Calculated properties

Formula & Symmetry & System & Functional & Result \\
\hline
Ca$_{2}$FeCoO$_{5}$ & Cc & - & DFT (r2SCAN) & magnetization M 0.00 μB per atom \\
La$_{2}$FeScO$_{6}$ & P4/mmm & - & CHGNet 0.3.0 (machine-learned potential) & C$_{44}$ 54.02 GPa; ν$_{VRH}$ 0.323; v$_{L}$ (polycrystal) 6.505 km s⁻¹; transverse acoustic velocity v$_{T}$ in polycrystalline form 3.324 km s⁻¹; θ$_{D}$ from elastic constants 471.9 K \\
TaRe$_{3}$S$_{6}$Te$_{2}$ & P-6m2 & - & PBE+D3(BJ) & formation energy from the elements -0.43 eV/atom \\
Hf2WMo2C5 & R-3m & -2% biaxial strain in the (0001) plane & DFT-PBEsol & cell parameter a 3.089 angstrom; c 38.88 angstrom; mass density 12.29 g/cm3; mean nearest-neighbor separation 2.184 angstrom; shortest C–X distance (X in the first shell) 2.158 angstrom; d$_{max}$ from C to its first coordination shell 2.262 angstrom \\
SrZn$_{13}$ & Fm-3c & -3% biaxial strain in the (001) plane, other dimensions held & DFT-PBEsol & density of electronic states g(E) within roughly 0.4 eV on either side of the Fermi level 0.145 states/eV per atom; strain-induced change in total energy 23.25 meV per atom; ⟨σ$_{∥}$⟩ (tension positive) -7.978 GPa \\
SrFe$_{3}$Ti$_{4}$O$_{12}$ & Im-3 & - & PBE+U & cell parameter a 7.580 angstrom \\
Li3BIn & Pm-3m & on the lattice of Sc3BIn & MACE-MPA-0 (machine-learned potential) & v$_{L}$ (polycrystal) 2.907 km s⁻¹; transverse acoustic velocity v$_{T}$ in polycrystalline form 1.722 km s⁻¹; θ$_{D}$ from elastic constants 208.8 K \\
CaGe$_{2}$ & Cmmm & - & DFT-PBEsol & formation energy from the elements -0.42 eV/atom \\